Computed values

- Sr2Sn3 (Immm): DFT (r2SCAN) states at the Fermi level per eV per atom of its element (Sr 4d) 0.36, states at the Fermi level per eV per atom of its element (Sn 5s) 0.064, states at the Fermi level per eV per atom of its element (Sn 5p) 0.44
- CuTi₂Si₄ (Cmcm): DFT (r2SCAN) unscreened plasma energy of free electrons 2.87 eV, least unscreened plasma energy over polarisations 1.71 eV, lowest plasmon 19.16 eV, sunlight absorbed by an opaque piece 45 %, daylight through a 10 nm film 19 %, width of hyperbolic range 0.00 eV